Simulation summary

r²SCAN ΔSCF on r²SCAN+rVV10 geometries gives an O atom (in Cl2HOZr; bonded to H and Zr, and to In of the surface) of the adsorbed product of the step O-ZrCl3* + H2O → O-ZrCl2(OH)* + HCl (earlier: ZrCl4 binds at O-H and loses Cl as HCl) on InGaZnO$_{4}$ (amorphous, 6.9 surface OH per nm²) (θ = 0.86 nm⁻²) (remark: not checked against measurements; one small patch, and a learned potential made the glass; the surface is metastable, as it has a lower form; the product may have lower forms) an oxygen 1s core-electron binding energy shift (ΔCEBE) from O bonded to 2 H in gaseous H$_{2}$O of -3.72 eV, an O 1s binding-energy shift excluding final-state relaxation, relative to O coordinated to 2 H in gaseous H$_{2}$O of -0.49 eV and a final-state contribution to the O 1s core-level shift relative to O bonded to 2 H in gas-phase H$_{2}$O of -3.23 eV.

LAK + defect scattering theory gives the point defect Al$_{i}$ in intermetallic Cu$_{2}$Al$_{3}$ (#164) (remark: not checked against measurements) an orientationally averaged specific residual resistivity (dilute limit) of 7.41 μΩ cm per at.%.

r²SCAN+rVV10//rev-vdW-DF2 predicts that the reaction Al(CH3CH(CH2)CH3)(CH3)* → Al(CH3CH(CH2)CH3)* + CH3* on Al-terminated γ-TiAl(110) (remark: this method puts whole depositions too far uphill; the slab's lower magnetic state isn't used) has a reaction energy with each species adsorbed separately of 0.02 eV.

rev-vdW-DF2//r²SCAN+rVV10 predicts that H2O adsorbed on a full inhibitor layer of (dimethylamino)trimethylsilane (bound by SiMe3(NMe2) + H* → SiC3H9* + C2H7N; 2.5 per nm²) on amorphous HfO2 with 6.7 OH per nm² (1.19 nm² cell) (remark: r2SCAN+rVV10 missed its lab check on layers' densities and losses; one patch of a glass that a learned potential made) has a molecular adsorption energy, E(surface + molecule) − E(surface) − E(molecule) of -0.85 eV.

scalar-relativistic MP2 gives an isolated pair of neutral Te and Tl atoms (lowest electronic state found, head-on collision, by centre-of-mass energy) (remark: not checked against measurements) a distance of closest approach r$_{0}$ at E = 300 eV of 1.044 Å.

r²SCAN gives the point defect H$_{i}$ in zircon (ZrSiO$_{4}$) (charge state +1) (remark: such values missed their lab check, which had only other elements) a Zr 3d E$_{B}$(defective) − E$_{B}$(pristine) in the initial-state picture for an atom 2.6 Å from the defect centre of 0.44 eV, a Zr 3d E$_{B}$(defective) − E$_{B}$(pristine) in the initial-state picture for an atom 2.9 Å from the defect centre of 0.44 eV and a Zr 3d E$_{B}$(defective) − E$_{B}$(pristine) in the initial-state picture for an atom 3.0 Å from the defect centre of 0.28 eV.

LAK + Boltzmann transport with a constant relaxation time predicts that lithium yttrium copper phosphide (LiYCu$_{2}$P$_{2}$) (#164) (geometry optimized at the r²SCAN level) (remark: the same calculation in r2SCAN missed its lab check on Hall coefficients for a constant mean free path) has an ordinary R$_{H}$ at 295 K (H ∥ a, low-field limit, negative if electron-like) of -39.2 ×10⁻¹⁰ m³/C, an ordinary part of the weak-field Hall coefficient at 295 K for H//c (R$_{H}$ < 0 if electron-like) of 35.0 ×10⁻¹⁰ m³/C and a direction-averaged ordinary low-field Hall coefficient R$_{H}$ at 295 K (negative for electrons) of -14.5 ×10⁻¹⁰ m³/C.

transition-state theory on rev-vdW-DF2//r²SCAN+rVV10 predicts that the reaction N-H* + GeH4 → N-GeH3* + H2 on a-Si$_{3}$N$_{4}$ with 4.3 NH$_{2}$/nm² and 4.3 NH/nm² (1.16 nm² slab cell, gas phase at 10 Pa) (remark: this method missed its lab check on sticking probabilities; its edge-sharing tetrahedra may be unusually reactive; one patch of a glass that a learned potential made; the slab has a lower form) has a log10 of the site-normalised net rate (s⁻¹) at 150 °C, parallel reactions not considered of -17.6, a log10 of the site-normalised net rate (s⁻¹) at 250 °C, parallel reactions not considered of -14.1, a log10 of the site-normalised net rate (s⁻¹) at 350 °C, parallel reactions not considered of -11.7 and a log10 of the site-normalised net rate (s⁻¹) at 450 °C, parallel reactions not considered of -9.9.

LAK on r²SCAN geometries predicts that an O atom (bonded to 2 In and 1 Ga; 3.65 Å from the defect) at interstitial H (charge -1; as a hydroxyl; nearest metals Ga at 2.5 Å, In at 2.6 Å, Ga at 2.7 Å, In at 2.7 Å and In at 3.5 Å) in amorphous ternary oxide containing indium and gallium in a mole ratio of 1 to 2 (remark: such values missed their lab check; a learned potential made the glass; metals trap two of the electrons, and in HSE06 such forms are almost never as stable as charge +1; includes a lasting rearrangement of the glass) has a ¹⁷O quadrupolar coupling constant C_Q of 3.97 MHz.

r²SCAN-D4//ωB97X-D3(BJ) gives the reaction HNCO(g) + e⁻ → NCO(g) + H⁻(g) (parent molecule: isocyanic acid) (remark: not checked against measurements) a thermochemical threshold at 0 K of 3.93 eV.

r²SCAN gives Mg on Al's site next to interstitial H in α-Al2O3 (R-3c) (charge 0, C1 symmetry, local vibrational mode: the highest of 3, mainly a stretch of O-H) (remark: rough, as the stretch pulls hard on its neighbours) a harmonic frequency of 3090 cm^-1, a harmonic wavenumber with deuterium substituted for the hydrogen atom of the defect of 2254 cm^-1 and a harmonic frequency ω with an O atom 1.00 Å away from the defect's H labeled as ¹⁸O instead of ¹⁶O of 3079 cm^-1.

r²SCAN predicts that mode I cleavage on (0001) in tantalum mononitride (#187) (WC-type, stepped cleavage, 2.94 × 5.09 Å surface cell) (remark: not checked against measurements; r2SCAN probably overstates the clean faces' magnetism) has a relaxed cleavage energy (sum over both faces, most stable structure found in r2SCAN) of 7.03 J m⁻².